Simulation summary

Mn₂CoNi [#119], (100) surface, film 3.5 angstroms in thickness by HSE06 -> work function Φ 3.50 eV